{"formula": "bare (111)-oriented bixbyite In2O3 surface", "case": "etch step *InCl2 + HCl(g) → *InCl2-Cl + H (on 1 O) (HCl splitting its H-Cl bond; once the site has reacted with 2 HCl), simulation box with 1.78 nm² in-plane area", "xc": "r2SCAN+rVV10", "remark": "the reference surface relaxed to a lower form", "In-Cl distance at the transition state (a bond that the reaction forms) [Å]": 3.53, "chlorine–hydrogen separation in the transition state for the bond that breaks [Å]": 1.32}